Simulation summary

[AM05] Mn₂Au₄Pd₃ (C2/m) (remark: not the ground state): net spin moment = 0.97 μ_B/atom
[DFT (LDA)] MnCu₂Al Heusler alloy(110) slab, 4.1 Å film: net spin moment = 1.05 μ_B/atom
[HSE12s] Fe6Co, (11-20) film, about 10 Å thick ({321} on the underlying cubic axes): net spin moment = 2.88 μ_B/atom
[DFT (LDA)] MnAl₄ (I4/m): net spin moment = 0.23 μ_B/atom
[DFT-r2SCAN] HfTi2CrC4 (C2/m), (010) surface, 7.7 Å film: net spin moment = 0.15 μ_B/atom
[DFT-PBEsol] Fe5Pt2PdNi2 (P4/mmm), (110) surface, 3.7 Å film: net spin moment = 1.80 μ_B/atom
[HSE06+D3(BJ)] VPtS₂Se₂ (C2/m): net spin moment = 0.19 μ_B/atom
[DFT-HSE06] MoSn₂O₆(001) slab (P4₂/mnm), 4.9 Å film: net spin moment = 0.22 μ_B/atom
[DFT-r2SCAN] VSi₂O₆(001) slab (C2/c), 5.0 Å film: net spin moment = 0.11 μ_B/atom
[DFT-r2SCAN] Fe₅Sb₄(110) slab (I4/m), 19.6 Å film: net spin moment = 1.30 μ_B/atom
[optPBE-vdW] CoPt, (001) film, about 7 Å thick, with Ni for the outermost Pt: net spin moment = 1.20 μ_B/atom
[DFT (LDA)] Fe₂NiPt (P4/mmm): net spin moment = 1.58 μ_B/atom
[DFT-r2SCAN] Co₃Pd₂Ni₃(112̄0) slab (R3m), 5.1 Å film: net spin moment = 1.14 μ_B/atom
[HSEsol] YMn₂Ga₄ (I4/mmm): net spin moment = 0.98 μ_B/atom
[DFT-r2SCAN] Ba2VS4 (I4/mmm), (100) surface, 11.5 Å film: net spin moment = 0.14 μ_B/atom
[DFT-r2SCAN] CsVSe2 (C2/c), (001) surface, 5.3 Å film: net spin moment = 0.50 μ_B/atom